Calculated properties

free-standing HfO2 slab (parent phase: monoclinic P21/c, orientation: (010), cation layers: 6), clean film held at -1.5% biaxial lattice strain; HSE06 on r2SCAN+rVV10 geometries (remark: not checked against measurements; the k-mesh can miss a band edge); E_ea relative to the bulk conduction-band edge (mean of both sides) 3.38 eV
a free-standing (111) film of 5 cation layers cut from non-polar orthorhombic (Pbcn) ZrO2, indexed on a 5.0 × 5.6 × 5.2 Å cell, with 2 H2O taken up on each face per 48 Å² cell; one-shot HSE06 on r2SCAN+rVV10 orbitals and geometries (remark: not checked against measurements; the Pbcn crystal isn't quite a minimum; it may have no barrier to the lower form; sensitive to the arrangement of H; only metastable; the k-mesh can miss a band edge); E_ea relative to the bulk conduction-band edge (mean of both sides) 2.02 eV
unsupported 4-cation-layer (111) slab cleaved from ferroelectric o-Hf0.5Zr0.5O2 (Pca21), P_s along c, interleaved Hf and Zr atomic layers, nothing adsorbed; HSE06 on r2SCAN+rVV10 geometries (remark: not checked against measurements; the k-mesh can miss a band edge); electron affinity from the bulk CBM at the positive polar surface 1.52 eV; electron affinity from the bulk CBM at the negative polar surface 3.14 eV